Simulation summary

With DFT-r2SCAN, we obtain for an O vacancy holding one H in amorphous InGaZnO4 (cooled at 270 K/ps) (charge 0, with H bonded to In at 1.79 Å, Zn at 1.96 Å, and 2.50 Å from the nearest O) (remark: a learned potential made the glass) a Bader charge of H of -0.44 e.